First-principles data

| Formula | System | Functional | Remark | Result |
|---|---|---|---|---|
| two-atom system of uncharged Se and Kr in free space | lowest-lying state found, measured from the free-atom dissociation limit | scalar-relativistic r²SCAN | not checked against measurements | potential energy of interaction with the atoms 3.5 Å apart -0.005 eV |
| gas-phase reaction Rh(hfac)(C2H4)2 + H2 → RhH(C2H4)2 + Hhfac | hfac: hexafluoroacetylacetonato | transition-state theory on ωB97M(2)//PBE0-D3(BJ) | not checked against measurements; the saddle lies below the separated products; oxidative addition wasn't searched | log10 of the effective first-order rate constant in s⁻¹ for 100 Pa of coreactant at 200 °C -8.5; log10 of the effective first-order rate constant in s⁻¹ for 100 Pa of coreactant at 300 °C -6.2; log10 of the effective first-order rate constant in s⁻¹ for 100 Pa of coreactant at 400 °C -4.6 |
| amorphous mixed oxide of indium, gallium and zinc in the atomic proportions 2:1:2 | Ga atom (bonded to 5 O at 1.89 to 2.08 Å), undefected host, quenched structure no. 2 | r2SCAN meta-GGA | such values missed their lab check; a learned potential made the glass | ⁷¹Ga NMR quadrupolar coupling parameter C_Q 13.7 MHz; η<sub>Q</sub> 0.30 |
| a-InGaZnO<sub>4</sub> (cooling rate 270 K/ps) | O atom (bonded to 2 In and 1 Ga; 3.17 Å from the defect) at an O vacancy holding one H (charge -1; as H on metal; the missing O was bonded to 2 In and 1 Ga; nearest metals In at 1.8 Å, Ga at 2.1 Å, In at 2.4 Å, In at 3.5 Å and Ga at 3.5 Å) | r2SCAN meta-GGA | such values missed their lab check; a learned potential made the glass; it may ionize in a larger cell; metals trap two of the electrons, and in HSE06 such forms are almost never as stable as charge +1 | ¹⁷O QCC (C_Q) 4.62 MHz; η<sub>Q</sub> 0.89 |
| the second transition state in the aqueous cleavage of the Si-Ge bond of Si(SiH3)2(OH)-GeH3 (a cluster model of SiGe) by OH⁻ | 3 further explicit waters, etchant at 1 mol/L, direct path with no adduct; at this point: H transfer | B3LYP-D4/C-PCM | - | d(Si–Ge) for the bond to the leaving group 4.101 angstrom; absolute value of the imaginary frequency 1403 cm-1 |
| asymmetric 50.1° grain boundary (2 -3 0)/(-2 8 -7) (Σ39) in fcc Al | - | LAK + Landauer transport | the same calculation in r2SCAN missed its lab check; a lower structure may exist | resistance-area product 0.432 fΩ m²; mean electron reflectance with the (2 -3 0) grain as the incident side 36.6 %; mean electron reflectance with the (-2 8 -7) grain as the incident side 37.0 %; conductance per area from the Landauer formula 0.8507 ×10¹⁵ S/m² |
| amorphous SiO<sub>2</sub> surface bearing 4.1 OH groups per nm² | dimethylbis(methylcyclopentadienyl)hafnium adsorbed on a full inhibitor layer of (dimethylamino)trimethylsilane (bound by SiMe3(NMe2) + H* → SiC3H9* + C2H7N; 2.8 per nm²), less one molecule per cell,, in-plane cell area 1.45 nm², pressure of the gas 10 Pa | transition-state theory on HSE06-D3(BJ)//r²SCAN+rVV10 | not checked against measurements; one patch of a glass that a learned potential made; the slab has a lower form; with estimated vibrations | log10 of the fractional coverage of physisorbed or chemisorbed intact molecules in equilibrium with the gas at 250 °C, not counting reactions -6.1 |
| reaction Rh(CH3C(O)CHC(CH2)O)(acac)* → Rh(acac)* + CH3C(O)CHC(CH2)O* on Si-terminated MnP-type RhSi(011) (axes b < a < c) | acac: acetylacetonate | harmonic transition-state theory on r²SCAN+rVV10//rev-vdW-DF2 | the same calculation in rev-vdW-DF2 missed its lab check on barriers; the surface itself rearranges; the saddle is mainly another motion than the bond's breaking | log10 of the forward rate coefficient in s⁻¹ at 200 °C 10.3; log10 of the forward rate coefficient in s⁻¹ at 300 °C 10.6; log10 of the forward rate coefficient in s⁻¹ at 400 °C 10.8; log10 of the reverse rate coefficient in s⁻¹ per surface site at 300 °C, for unit coverages of the reacting species -0.7 |
| a shorted capacitor of polar (Pca21) Hf0.5Zr0.5O2 (001) between Hf(0001) electrodes | 8 cation planes thick, ordered alloy, hcp Hf strained to fit the film, abrupt single-domain model, polarization counted from cubic fluorite | TASK on r²SCAN+rVV10 geometries | the same calculation in r2SCAN+rVV10 missed its lab check; the electrode is strained by up to 5.1%; includes any change in the interface's bonding | Φ<sub>n</sub>(P away from electrode) − Φ<sub>n</sub>(P toward electrode) -0.39 eV |
| AlN(10-10), with one NH2 on each top Al and one H on each top N | band of the twist of NH2 bonded to Al and Hf (mixed with the bend of NH bonded to three Al; wag of NH2 bonded to Al and Hf; one mode per cell) at the reacting site after the step N-H* + HfCl4 → N-HfCl3* + HCl, 0.9 nm² cell | DFT (PBEsol) | the product may have lower forms | harm. freq. 830 cm-1 |
| cyclo[C(CH2CH3)(O)CHCHCHCH] adsorbed on Rh(111) | - | rev-vdW-DF2 | - | nearest surface Rh distance from adsorbate O 1.97 angstrom; nearest surface Rh distance from adsorbate C 2.10 angstrom; longest carbon-carbon bond length in the adsorbate 1.56 angstrom; adsorbate C–O bond length 1.41 angstrom |
| amorphous mixed oxide of indium, gallium and zinc in the atomic proportions 4:2:3 | O atom (bonded to 2 In and 2 Ga; 3.57 Å from the defect) at an O vacancy holding two H (charge +2; as one H on metal and a hydroxyl; the missing O was bonded to 4 In; nearest metals In at 2.1 Å, In at 2.3 Å, In at 2.6 Å, In at 2.6 Å and In at 3.3 Å) | r2SCAN meta-GGA | such values missed their lab check; a learned potential made the glass | ¹⁷O QCC (C_Q) 1.98 MHz; η<sub>Q</sub> 0.83 |
| amorphous mixed oxide of indium, gallium and zinc in the atomic proportions 1:3:2 | O atom (neighbours Zn at 1.99 Å (which has 4 O), Ga at 2.06 Å (5 O), In at 2.22 Å (5 O), In at 2.39 Å (4 O); 3.49 Å from the defect) at an O vacancy holding one H (charge 0; as H on metal; the missing O was bonded to 1 In, 1 Ga and 1 Zn; nearest metals Zn at 1.9 Å, In at 2.2 Å, Ga at 2.9 Å, Zn at 3.3 Å and Zn at 3.7 Å) | HSE06 on r²SCAN geometries | not checked against measurements; a learned potential made the glass; this form is never the stable one in HSE06 | Fermi contact coupling A<sub>iso</sub> of ¹⁷O -46.7 MHz; ¹⁷O hyperfine tensor eigenvalue closest to zero -35.6 MHz; principal ¹⁷O hyperfine coupling constant of intermediate magnitude -35.8 MHz; principal value of A(¹⁷O) with the largest magnitude -68.7 MHz |
| reaction Ru(C6H6)(chd)* → Ru(cyclo[CCHCHCHCHCH])(chd)* + H* on Ru(0001) precovered with 3.8 CO per nm² | 1.59 nm² cell, chd: 1,3-cyclohexadiene | rev-vdW-DF2 | this method missed its lab check on clean surfaces' barriers; any barrier to entering the layer is left out | E<sub>a</sub>,app (from the gas-phase reactant) -1.10 eV |
| the gas-phase reaction MoCl4(thf)2 + H2 → MoHCl3(thf)2 + HCl | thf: tetrahydrofuran | PBE0-D3(BJ) | not checked against measurements | enthalpy change of the reaction at 298 K 113.0 kJ/mol; reaction entropy at 298 K and 1 bar 49 J/(mol K) |
| amorphous mixed oxide of indium, gallium and zinc in the atomic proportions 2:2:1 | O atom (bonded to 2 Ga and 1 Zn; 3.62 Å from the defect) at interstitial H (charge -1; as H on metal; nearest metals In at 1.7 Å, Ga at 2.5 Å, Ga at 2.6 Å, Ga at 3.3 Å and Ga at 3.3 Å) | HSE06 on r²SCAN geometries | such values missed their lab check; a learned potential made the glass; the structure isn't a minimum in HSE06; usually not the lowest form at this charge | ¹⁷O QCC (C_Q) 5.67 MHz |
| V_O near the Si<sub>4</sub>O<sub>5</sub>N<sub>2</sub>/Si(001) interface | 1.9 Å into the amorphous Si4O5N2 from interface 1, total charge 0, reaction: among the atoms of Si-Si + H2O, a step that breaks Si-Si and O-H and forms Si-H and Si-H | r²SCAN+rVV10 | one path at one site in one model; a more direct path may be much lower; not checked against measurements | apparent activation energy relative to the separated neutral site and gas-phase H<sub>2</sub>O 1.20 eV |
| cleavage of the Zr–O bond by aqueous OH⁻ in the Zr(OH)<sub>3</sub>-OZr(OH)<sub>3</sub> cluster model of ZrO<sub>2</sub> | 3 additional explicit water molecules, 1 M etchant, hydrolysis | ωB97M-V/SMD//B3LYP-D4 | this method missed its lab check; the change with temperature is unreliable; the metal has fewer neighbors than in many solids, so may react far more easily than its film; the metal may hold too few waters; ωB97M-V's barriers on metals are below measured ones; forms with a further bridge, which can be much lower, were left out | ΔG‡(80 °C, largest rise from reactants or any earlier minimum) 50.9 kJ/mol; lg(k/s⁻¹) per bond from Eyring theory at 80 °C and c(etchant) = 1 mol/L 5.3 |
| ligand-exchange reaction SiH<sub>3</sub>N(CH<sub>3</sub>)<sub>2</sub>(g) + Al(CH<sub>3</sub>)<sub>3</sub>(g) → SiH<sub>2</sub>(CH<sub>3</sub>)(N(CH<sub>3</sub>)<sub>2</sub>)(g) + AlH(CH<sub>3</sub>)<sub>2</sub>(g) | - | ωB97M-V//ωB97X-D3(BJ) | not checked against measurements | ΔH‡ (298 K, singlet path, vs. separated reactants) 52.6 kJ/mol |
| atomic F adsorbed on bare Re(0001) | coverage 0.95 per nm² | RPBE | - | minimum F-Re distance between adsorbate F and surface Re 2.27 angstrom |
| rearranged hydroxylated h-La<sub>2</sub>O<sub>3</sub>(0001) (OH-terminated) + 0.8 adsorbed HCl/nm² | simulation cell with a 1.20 nm² cross-section parallel to the surface | r²SCAN+rVV10 | - | total number of ruptured back bonds in the cell 0.0 |
| bare (0001) surface of α-Al<sub>2</sub>O<sub>3</sub> | intact adsorbed XeF2, adsorbed at an areal density of 0.73/nm² | r²SCAN on r²SCAN+rVV10 geometries | at best metastable, as a reacted form is lower | ΔE<sub>vac</sub> relative to the adsorbate-free surface -0.01 eV |
| O-site Cl in amorphous In-Zn mixed oxide ([In]:[Zn] = 1:1) | mean across sites | HSE06 hybrid DFT | a learned potential made the glass; not checked against measurements; the sites that gave a value needn't be typical | ΔE<sub>rxn</sub> of O vacancy filling (½Cl<sub>2</sub> reference, charge 0 → +1, E<sub>F</sub> = E<sub>C</sub>, negative when favored) -2.05 eV; ΔE<sub>rxn</sub> of O vacancy filling (½Cl<sub>2</sub> reference, charge +2 → +1, E<sub>F</sub> = E<sub>C</sub>, negative when favored) -1.66 eV |
| tr6-CaSi<sub>2</sub> | - | r²SCAN + spin-orbit coupling | not checked against measurements | total Fermi surface area, summed over both spins 6.73 Å⁻²; v<sub>F</sub> (Fermi-surface average) 6.51 ×10⁵ m/s; DOS at E<sub>F</sub> 0.149 states/(eV atom) |